Calculated properties

crystal & theory & remark & surface stress change Δτ [N/m] \\
\hline
C-polar (111) surface of zinc-blende SiC at −2.5% applied strain with CN at two-thirds of the sites and arsenic at the rest & LDA & counted from the hydrogen-terminated face & -6.08 \\